DFT results

Crystal & Space group & Theory & High-frequency dielectric constant ε∞ (r2SCAN) & expt. \\
\hline
trigonal Mg4Sb2O9 & P-3c1 & DFT (r2SCAN) & 3.38 & - \\
tetragonal NaMgAs & P4/nmm & DFT (r2SCAN) & 6.63 & - \\
KAuTe2 & P4/mbm & DFT (r2SCAN) & 8.95 & - \\
Cs2LiGaP2 & Ibam & DFT (r2SCAN) & 6.37 & - \\
PTeO3F3 & Cc & DFT (r2SCAN) & 2.60 & - \\
CaPb(CN2)2 & R-3m & DFT (r2SCAN) & 4.26 & - \\
rhombohedral KPS3 & R3m & DFT (r2SCAN) & 3.55 & - \\
B1 BaO & - & DFT (r2SCAN) & 3.91 & electronic permittivity = 3.83 (rocksalt) \\
Na2PbP4O12 & P4/nbm & DFT (r2SCAN) & 2.75 & - \\
triclinic KIOF4 & P1 & DFT (r2SCAN) & 2.12 & - \\
scheelite-type KTcO4 & - & DFT (r2SCAN) & 2.71 & - \\
tetragonal NaLuHf2O4F4 & I-42m & DFT (r2SCAN) & 3.35 & - \\
orthorhombic Cs2RbCl3 & Immm & DFT (r2SCAN) & 2.34 & - \\
tetragonal RaCd2P2 & I4/mmm & DFT (r2SCAN) & 10.41 & - \\
tetragonal Cu2CdI4 & I-42m & DFT (r2SCAN) & 5.15 & - \\
tetragonal FrBaCl3 & I4/mcm & DFT (r2SCAN) & 2.53 & - \\
orthorhombic AlP2O5N & F222 & DFT (r2SCAN) & 1.90 & - \\
cubic Na3AlF6 & Fm-3m & DFT (r2SCAN) & 1.82 & - \\
monoclinic KCu3Se2 & C2/m & DFT (r2SCAN) & 8.30 & - \\
rhombohedral RbTlO2 & R-3m & DFT (r2SCAN) & 4.66 & - \\
Te6BrCl2 & Cm & DFT (r2SCAN) & 12.65 & - \\
rhombohedral NaCaBr3 & R-3 & DFT (r2SCAN) & 2.86 & - \\
monoclinic MgTi2O2(AsO4)2 & P21/c & DFT (r2SCAN) & 3.73 & - \\
cubic Si2O3Br2 & I213 & DFT (r2SCAN) & 2.40 & - \\